Simulation summary

We ran optB88-vdW//r2SCAN+rVV10 on the reaction O-H* + HfCp(NMe2)3 → O-Hf(C5H5)(NMe2)2* + HNMe2 (HfCp(NMe2)3 = (cyclopentadienyl)tris(dimethylamido)hafnium) on m-HfO₂(1̄11) with surface hydroxyls present as bridging OH (2.3 nm⁻²) and terminal OH (2.3 nm⁻²) (1.31 nm² cell) (remark: r2SCAN+rVV10 missed its lab check on barriers; a lower path may exist) and found that its activation barrier from the adsorbed state is 0.16 eV and its apparent activation energy relative to the separated reactants is -1.24 eV.